{"formula": "KNO2 (potassium nitrite)", "sg": "Cm, monoclinic", "xc": "r2SCAN shifted to the HSE06 gap", "refractive index at 589 nm (at 29° from c)": 1.36, "refractive index at 589 nm (at 56° from a)": 1.43, "refractive index at 589 nm (along b)": 1.70, "expt.": "KNO2 (R-3m): refractive index = 1.466 (at 589 nm, in the basal plane)"}